low-density a-InGaZnO₄ (ρ = 4.75 g/cm³), O atom (bonded to 1 In and 2 Zn; 3.92 Å from the defect) at an O vacancy holding two H (charge +2; as one H on metal and a hydroxyl; the missing O was bonded to 2 In and 1 Ga; nearest metals Ga at 1.7 Å, In at 2.0 Å, In at 2.3 Å, In at 3.6 Å and Zn at 4.6 Å); DFT (r2SCAN) (remark: not checked against measurements; a learned potential made the glass; without the cell's charged background, about 0.2 eV higher per unit of positive charge; with the core hole its sign may differ); initial-state ΔBE(O 1s) vs. the O mean in the defect-free film -0.12 eV; initial-state O 1s core-level binding energy shift relative to the same atom in the defect-free structure -0.04 eV